crystal & symmetry & theory & remark & formation energy [eV/atom] \\
\hline
ZrNbN2 & Pmm2 & PBE & doubtful: it includes the strain energy of another functional's geometry & -1.23 \\